r2SCAN gives an orthorhombic La$_2$In(010) slab (space group Pnma) (5.5 Å thick) a work function Φ of 2.85 eV. PBEsol gives the NdRu2P2 (100) surface (space group I4/mmm, #139) (4.0 Å thick film) (remark: not the ground state) a work function Φ of 4.16 eV.